DFT results

1. Rb2TbYO4 (space group P-3m1), Ba on Rb's site: r2SCAN with HSE06 band edges (remark: further charges may be stable) N_unpaired (q = +1) 0.00, N_unpaired (q = 0) 1
2. Ag2GeTeS2 (space group Imm2, #44), Te-on-Ge antisite defect: r2SCAN+rVV10 with HSE06 band edges N_unpaired (q = +1) 1, N_unpaired (q = 0) 0.00
3. AlIn3N4 (space group Cm, #8), In-site Fe, position 2a, x/a = 0, y/b = 0, z/c = 0: r2SCAN with HSE06 band edges N_unpaired (q = +2) 3, N_unpaired (q = +1) 4, N_unpaired (q = 0) 5
4. Ca4Si2O7F2 (space group P2_1/c, #14), O interstitial: r2SCAN with HSE06 band edges N_unpaired (q = +2) 0.00, N_unpaired (q = +1) 1, N_unpaired (q = 0) 0.00, N_unpaired (q = -2) 0.00
5. AuSeO3Cl (space group P-1, #2), Au interstitial: r2SCAN+rVV10 with HSE06 band edges (remark: further charges may be stable) N_unpaired (q = +2) 1, N_unpaired (q = +1) 0.00, N_unpaired (q = 0) 1
6. CdCuAgSiSe4 (space group I-4, #82), Si vacancy: r2SCAN with HSE06 band edges (remark: further charges may be stable) N_unpaired (q = +2) 0.00, N_unpaired (q = -1) 1
7. As2Se3 (space group P-1), P on Se's site, site 2i at 0.23 0.38 0.24: r2SCAN+rVV10 with HSE06 band edges N_unpaired (q = +1) 0.00, N_unpaired (q = 0) 1, N_unpaired (q = -1) 0.00
8. NaPO3 (sodium metaphosphate) (space group P-1, #2), Cu in an interstitial position: r2SCAN with HSE06 band edges N_unpaired (q = +2) 1, N_unpaired (q = +1) 0.00, N_unpaired (q = -1) 0.00